We ran OFR2 on Mo substituting for Cu in delafossite CuGaO2 (R-3m) (25% Mo) and found that its total magnetization of the cell is 4.968 μ_B and its maximum local spin moment is 3.306 μ_B.
We ran HSEsol on CrMoAs₂(010) surface (Pmc2₁, orthorhombic) (12.5 Å thick film) and found that its mean density of states in a window of roughly ±0.2 eV centred on EF is 0.390 states/eV per atom.
When a Se(Te) center (site 3 of 3) in SnGe₅S₃Te₃ (P1, triclinic) (site fraction 1/12) is calculated with evGW@r2SCAN (remark: doubtful: the step to a band edge, which was taken from another method's bands, may not hold here), the computed width of the largest electronic gap close to EF is 0.249 eV and the computed ε(lowest unoccupied) − ε(highest occupied) is 0.249 eV.
When SrCuInS₃(001) surface (P2₁/m, monoclinic) (8.1 Å thick film) is calculated with r2SCAN meta-GGA, the specific surface energy is 0.45 J/m².
When a neutral Si-on-Te antisite in TaSiTe (P4/nmm) (24-atom cell) is calculated with DFT-LDA, the mean density of states in a window of roughly ±0.4 eV centred on EF is 0.448 states/eV per atom.
When TiRuCoAl(110) surface (F-43m, cubic) (4.2 Å thick film) is calculated with r2SCAN+rVV10, the specific surface energy is 2.84 J/m².
We ran r2SCAN meta-GGA on Bi substituting for Pd in PdSiS3 (C2/m) (1 in 6) (remark: doubtful) and found that its total magnetization of the cell is 0.000 μ_B and its maximum local spin moment is 0.000 μ_B.
When a Nᵢ× center in Ti₃VC₂ (P6₃/mmc, hexagonal) (48-site supercell) is calculated with HISS (remark: doubtful: the cells may differ in a second way, such as a distortion that only some of them made, so their differences needn't come from the stated change), the mean density of states in a window of roughly ±0.4 eV centred on EF is 0.365 states/eV per atom.
We ran DFT (PBEsol) on YSc₅P₆(010) surface (C2/m, monoclinic) (5.6 Å thick film) and found that its electron work function is 4.32 eV.
When the (0001) surface of AgIn12Bi6 (R-3) (9.2 Å film) is calculated with DFT (PBEsol), the vertical distance between the film's topmost and bottommost nuclei is 7.236 Å.
When a V(Te)× center (8-fold site) in Sc₇As₂Te₂ (Imm2, orthorhombic) (33-atom simulation cell, with respect to the elemental phases) is calculated with PET-OMAD-S (machine-learned potential), the formation enthalpy is 3.79 eV.
We ran PBEsol+DMFT on a Crᵢ× center in AgCrTiS₄ (P2/m, monoclinic) (28-site supercell) and found that its maximum dynamically screened moment of a d shell in the paramagnetic state is 4.581 μ_B and its largest unscreened (instantaneous) d-shell local moment is 4.629 μ_B.
When As substituting for Si in Sc6PdSi2 (P31m) (1 in 6) is calculated with HSE03 (remark: doubtful: the cells may differ in a second way, such as a distortion that only some of them made, so their differences needn't come from the stated change), the mean density of states in a window of roughly ±0.4 eV centred on EF is 0.892 states/eV per atom.
We ran r2SCAN+rVV10 on a Sb(Ta) center (next to 6 C) in TaNbCN (P3m1, trigonal) (site fraction 1/12) and found that its mean density of states in a window of roughly ±0.4 eV centred on EF is 0.362 states/eV per atom.
We ran HSE06 hybrid DFT on La₂Pt₄GaAl₃ (P-4m2, tetragonal) and found that its mean density of states in a window of roughly ±0.4 eV centred on EF is 0.579 states/eV per atom.
We ran PET-OMat-S (machine-learned potential) on a Pd(Au) center (4-fold site) in BaAu₂GaSi (Cmme, orthorhombic) (site fraction 1/12) and found that its ΔE_sub is -0.34 eV.